Calculated properties

With r2SCAN+rVV10, we obtain for alpha-Hg2MoO4 (at T = 600 K) a median free path (heat carriers) of 8.6 nm, a median speed (heat carriers) of 1.8 km/s and a median lifetime (heat carriers) of 5.7 ps.
Calculations on ordered MgSe0.5S0.5 (space group I-42d) (at T = 300 K) with r2SCAN yield a median free path (heat carriers) of 100 nm, a median speed (heat carriers) of 2.8 km/s and a median lifetime (heat carriers) of 36 ps.
Calculations on SrRu2O6 (space group P63/mcm) (at 300 K) with r2SCAN yield a median free path (heat carriers) of 25 nm, a median speed (heat carriers) of 2.6 km/s and a median lifetime (heat carriers) of 9.6 ps.
With r2SCAN, we obtain for Sr2Hf7O16 (space group R-3) (at 600 K) a median free path (heat carriers) of 19 nm, a median speed (heat carriers) of 3.1 km/s and a median lifetime (heat carriers) of 5.7 ps.
Calculations on Gd11Y5O24 (space group C2) (at T = 300 K) with r2SCAN yield a median free path (heat carriers) of 150 nm, a median speed (heat carriers) of 2.8 km/s and a median lifetime (heat carriers) of 39 ps.
Calculations on Cs2Ni3Se4 (space group Fmmm) (at 300 K) with r2SCAN+rVV10 yield a median free path (heat carriers) of 19 nm, a median speed (heat carriers) of 1.6 km/s and a median lifetime (heat carriers) of 11 ps.
With r2SCAN, we obtain for ringwoodite (Mg2SiO4) (at T = 300 K) a median free path (heat carriers) of 61 nm, a median speed (heat carriers) of 5.8 km/s and a median lifetime (heat carriers) of 10 ps.
Calculations on BaSr3Ge2 (space group Pmc21) (at 600 K) with r2SCAN yield a median free path (heat carriers) of 4.3 nm, a median speed (heat carriers) of 1.6 km/s and a median lifetime (heat carriers) of 2.7 ps.
Calculations on Gd2GeI2 (space group P-3m1) (at T = 600 K) with r2SCAN+rVV10 yield a median free path (heat carriers) of 19 nm, a median speed (heat carriers) of 1.7 km/s and a median lifetime (heat carriers) of 11 ps.
With r2SCAN, we obtain for Zr3Pd3Sb4 (space group I-43d) (at T = 600 K) a median free path (heat carriers) of 15 nm, a median speed (heat carriers) of 2.2 km/s and a median lifetime (heat carriers) of 6.2 ps.
Calculations on Mg3In2Se6 (space group R3) (at 600 K) with r2SCAN+rVV10 yield a median free path (heat carriers) of 38 nm, a median speed (heat carriers) of 1.7 km/s and a median lifetime (heat carriers) of 22 ps.
Calculations on BaNi(PO4)2 (space group P-3) (at T = 300 K) with r2SCAN+U yield a median free path (heat carriers) of 16 nm, a median speed (heat carriers) of 3.0 km/s and a median lifetime (heat carriers) of 6.3 ps.
With r2SCAN, we obtain for HfFeRuSn (space group F-43m) (at 600 K) a median free path (heat carriers) of 19 nm, a median speed (heat carriers) of 2.5 km/s and a median lifetime (heat carriers) of 8.0 ps.
With r2SCAN, we obtain for Co4SnS8 (space group F-43m) (at T = 300 K) a median free path (heat carriers) of 110 nm, a median speed (heat carriers) of 2.9 km/s and a median lifetime (heat carriers) of 35 ps.
With r2SCAN, we obtain for inverse spinel MgGa2O4 (space group Imma) (at T = 300 K) a median free path (heat carriers) of 200 nm, a median speed (heat carriers) of 4.4 km/s and a median lifetime (heat carriers) of 39 ps.
Calculations on Ba5Sb2O2 (space group P4/mmm) (at T = 300 K) with r2SCAN+rVV10 yield a median free path (heat carriers) of 5.4 nm, a median speed (heat carriers) of 1.8 km/s and a median lifetime (heat carriers) of 4.1 ps.